Crystal, Space group, Case, Theory, Average volume per atom [A^3/atom]
orthorhombic Mg2Co3Ni3C2, "Pmmm, #47", -, DFT (r2SCAN), 10.6
orthorhombic TbCrC4, "Pbam, #55", -, DFT (PBE), 9.5
tetragonal CoNiB2, "P4/mmm, #123", -, DFT-LDA, 7.4
SnSi4C5, Imm2, +1% biaxial strain in the (001) plane, MACE-MPA-0 (machine-learned potential), 11.7